DFT results

* c-CeO₂(111) (fluorite, Fm-3m, free-standing slab, 5 cation layers), with 3 H2O taken up on each face per 51 Å² cell: PBEsol on r²SCAN+rVV10 geometries (remark: not checked against measurements) energy relative to the bulk cubic (fluorite, Fm-3m) phase and free H2O at 0 K 58.2 meV per cation